DFT results

hydroxylated (001) surface of monoclinic HfO$_{2}$ with 7.6 bridging OH groups per nm², Cl atom (bonded to B; accepting an H bond from O; one of 2 alike) of intact adsorbed BCl3, coverage 0.95 per nm² by HSE06 ΔSCF on r²SCAN+rVV10 geometries (remark: its lab check passed, but had no case like this) → core-level Cl 2p3/2 binding energy (from the vacuum level of the adsorbate-free surface, calibrated to one measured line) 204.31 eV